DFT results

crystal, space group, theory, result, observed
Ag₃NbBr₂Cl₆, #12, HSE06, theoretical VBM–CBM gap 1.57 eV, -
Tl₂SrNpF₈, #47, r2SCAN+U, absolute value of the spin moment μS at the Np site (SOC included) 2.50 Bohr magnetons; total spin magnetic moment with spin-orbit coupling 2.88 μB per formula unit, -
Y₂Ni₅P₃, #36, r2SCAN, N(EF) 0.48 per eV per atom, -
Ba₃Pd₇Ge₄, #12, r2SCAN, Ba 5d PDOS at EF (states/eV/Ba atom) 0.44; Pd 4d PDOS at EF (states/eV/Pd atom) 0.26; Ge 4s PDOS at EF (states/eV/Ge atom) 0.038; Ge 4p PDOS at EF (states/eV/Ge atom) 0.76, -
Ca₂PdAuAs₂, #187, r2SCAN, imaginary dielectric function ε2 (interband only) at 3 eV 9.1; imaginary dielectric function ε2 (interband only) at 5 eV 7.8, -
C₁₁H₉BrO₄, #4, r2SCAN+rVV10, Br 4p electron count per atom (filled states) 5.0; occupied Br 4p band centre relative to the VBM -2.95 eV, -
Al₃CrO₆, #7, r2SCAN+U, magnetic moment 0.00 μ_B/atom, -
MgNbIrZn, #216, r2SCAN, bulk modulus B 168 GPa, -
2H-WSe2, P63/mmc, r2SCAN+rVV10, modulus of rigidity 38.1 GPa; Young's modulus 92.0 GPa; Poisson ratio 0.21; volumetric mass density 9.15 g/cm^3; bulk modulus (K) 39.6 GPa; universal elastic anisotropy (AU) 4.5, "density 9.2 g/cm³, bulk modulus 72 GPa; WSe2 (P63/mmc): Young's modulus 258.6 GPa (monolayer)"
Tl2MoF5, C2/c, r2SCAN+U, volume per atom 18.1 Å³/atom, -
ZrTeS₄, #10, r2SCAN+rVV10, bulk modulus B 35 GPa, -
RbCuO, I4/mmm, r2SCAN, bulk modulus B 31 GPa, -
Na₂Mn(SeO₄)₂·2H₂O, #14, r2SCAN+U, me* 0.55 m_e, -
Ti₈Ta₂Rh, #12, r2SCAN, average atomic basin volume of titanium from Bader analysis 13.4 Å3; average atomic basin volume of tantalum from Bader analysis 25.6 Å3; average atomic basin volume of rhodium from Bader analysis 27.4 Å3, -
Bi₂MoO₆, #136, r2SCAN shifted to the HSE06 gap, ordinary-ray index of refraction at a wavelength of 589 nm 3.53; refractive index nc at 589 nm 4.69, -
CrMnRuGe, #216, r2SCAN, net magnetization 0.22 T; degree of spin polarisation at the Fermi energy 91 %, -